DFT results

Compound	Symmetry	Case	Theory	Result
MgNi7Al16O32	Cm	-	r2SCAN+U	volume 9.4 Å³ per atom
Nb2Te3	C2/m	without spin polarization	r2SCAN+rVV10	formation energy -0.54 eV per atom